compound & symmetry & system & method & remark & isotropic ¹³C hyperfine coupling a [MHz] & axial ¹³C hyperfine coupling b (A∥ = a + 2b) [MHz] & net spin on the atom (in its Voronoi cell) [electrons] \\
\hline
4H-SiC & P6$_{3}$mc & pair made of a C self-interstitial and a vanadium dopant on a Si site, 4H polytype, charge +1, spin 1, on the quasi-cubic site of Si, about C3v symmetry, nucleus: C with 1 C at 1.32 Å and 1 V at 1.75 Å, part of the defect, 1.75 Å from the atom with the most spin & PBEsol on HSE06 geometries & the ground state is unsure & 0.97 & -7.62 & 0.387 \\
cubic diamond (C) & - & substitutional Cd atom, charge 0, spin 1, about C3v symmetry, nucleus: C with 4 C at 1.52 to 1.55 Å, 2.29 Å from the atom with the most spin, mean of 6 alike & PBEsol on HSE06 geometries & - & 13.5 & 2.21 & 0.034 \\